Computed values

Formula  Symmetry  Case  Functional  Surface energy [J/m²]
Mn2Pd4InSb  R-3m, no. 166  (01-18) surface plane  DFT (r2SCAN)  1.05
Mg8Au6Al  R-3, no. 148  (2-1-13) surface plane  DFT (r2SCAN)  0.88